{"compound": "cubic cerium(IV) oxide", "system": "F-for-O substitution", "method": "DD-RSH-CAM", "distance between F and its nearest neighbor Ce in the +1 charge state [angstrom]": 2.47, "distance of the F atom from the lattice site, charge +1 [angstrom]": 0.00, "distance between F and its nearest neighbor Ce in the 0 charge state [angstrom]": 2.46, "distance of the F atom from the lattice site, charge 0 [angstrom]": 0.04}